DFT results

formula	symmetry	case	expt.	theory	remark	result
copper(II) tantalate	Imm2	-	CuTa2O6 (phase not stated): band gap 2.4 eV (approximate)	DFT (PBEsol)	-	calculated widest gap near the Fermi level 1.643 eV; calculated gap between filled and empty levels 0.353 eV
RuV3	Fm-3m	neutral Va_V (next to 4 Ru and 4 V), 32 atoms per supercell	-	r2SCAN meta-GGA	-	density of states within about 0.4 eV of the Fermi level 0.823 states/eV per atom
CoIr	P-3m1	(10-11)-oriented surface, 8.8 Å slab	-	HISS	doubtful: it includes the strain energy of another functional's geometry	surface energy 2.8 J/m2
RuMo3N4	P-6m2	-	-	HISS	-	density of states within about 0.4 eV of the Fermi level 0.286 states/eV per atom
TiPdSi	Pnma	(001) surface, 14.7 Å film	-	r2SCAN meta-GGA	-	surface energy 2.4 J/m2
Cu3RuY4	P4/mmm	(1 1 0)-oriented surface, 9.6 Å slab	-	BEEF-vdW	-	work function 3.5 eV
Ni2RuW	I-4m2	(1 0 0)-oriented surface, 7.4 Å slab	-	DFT (PBEsol)	-	surface energy 3.2 J/m2
HgFr2F2Cl2	I4/mmm	-	-	r2SCAN meta-GGA	-	formation energy -2.0 eV/atom